DFT results

According to r2SCAN meta-GGA, the (111) face of Co21Ge2B6 [#225] (terminated by 3 Co over 3 Co and 3 B) has a moment within spheres of topmost atoms (Co) of 1.41 μB.
According to r2SCAN meta-GGA, the (110) face of inverse Heusler CoFe2Si [#216] (terminated by CoFe2Si over CoFe2Si) has a moment within spheres of topmost atoms (Fe) of 2.81 μB and a moment within spheres of topmost atoms (Co) of 1.44 μB.
At the r2SCAN meta-GGA level, the (2-10) surface of Li2CuW2O8 [P-1] (ending in O (out of CuO4) over Li (out of LiO2), 2 O (out of LiO2), W, CuO3 (out of CuO4) and W) shows a moment within spheres of topmost atoms (Cu) of 0.63 μB.
At the r2SCAN+U level, the (100) surface of LaV(PO4)2 [C2] (ending in O over O) shows a moment within spheres of topmost atoms (V) of 1.50 μB.
At the r2SCAN meta-GGA level, the (001) face of Pt2Ni [#139] (terminated by Pt over Ni) shows a moment within spheres of topmost atoms (Pt) of 0.37 μB and a moment within spheres of topmost atoms (Ni) of 1.13 μB.
According to r2SCAN meta-GGA, the (10-10) face of CuCe3GeS7 [#173] (terminated by S over S and Ce) has a moment within spheres of topmost atoms (Ce) of 1.01 μB.
At the r2SCAN+U level, the (121) surface of TmVO3 [Pnma] (ending in 2 O over 2 O and O) (remark: 4f moments left out) shows a moment within spheres of topmost atoms (V) of 1.38 μB.
At the r2SCAN+U level, the (100) face of MoKCs2F6 [#225] (terminated by half a layer of Cs over F) shows a moment within spheres of topmost atoms (Mo) of 1.72 μB.
According to r2SCAN+rVV10, the (011) face of C28H26Mn2N4O10 [#2] (terminated by H (out of CH) over 2 H (out of C3H3O), 2 H, half a layer of C, C3HO (out of C3H3O), H, C (out of CH) and CHNO) has a moment within spheres of topmost atoms (Mn) of 4.12 μB.
At the r2SCAN meta-GGA level, the (100) surface of RbCuCl3 [C2/c] (ending in RbCl over Cl) shows a moment within spheres of topmost atoms (Cu) of 0.58 μB.
According to r2SCAN meta-GGA, the (0001) surface of CuTi2S4 [R-3m] (ending in half a plane of Ti over Cu and 4 S) has a moment within spheres of topmost atoms (Ti) of 0.79 μB.
At the r2SCAN+U level, the (10-10) face of CrYTeO6 [#163] (terminated by Cr (out of CrTe) over half a layer of O, half a layer of O, Te (out of CrTe) and Y2O4) shows a moment within spheres of topmost atoms (Cr) of 2.30 μB.
According to r2SCAN meta-GGA, the (10-1) face of IrYSr2O6 [#14] (terminated by O over O and O) has a moment within spheres of topmost atoms (Ir) of 0.74 μB.
According to r2SCAN meta-GGA, the (310) surface of NiCoCr4S8 [F-43m] (ending in half a plane of Cr2S4 over 2 S) has a moment within spheres of topmost atoms (Cr) of 2.05 μB, a moment within spheres of topmost atoms (Ni) of 1.03 μB and a moment within spheres of topmost atoms (Co) of 1.98 μB.
At the r2SCAN+U level, the (01-1) face of pyroxmangite (MnSiO3) (terminated by O (out of MnSiO4) over Mn, O, MnSiO3 (out of MnSiO4), O, MnSi, MnO2, 2 O, MnSi2O2, O, MnO3 and MnSi2) shows a moment within spheres of topmost atoms (Mn) of 4.02 μB.
According to r2SCAN+U+rVV10, the (010) face of Bi2CoO7S [#57] (terminated by BiO over 2 O) has a moment within spheres of topmost atoms (Co) of 2.54 μB.